First-principles data

monoclinic Mn1 Nb1 O7 Sc2 (Cm, No. 8) by r²SCAN -> average Mn-site bond length (5 nearest neighbors) 1.946 Å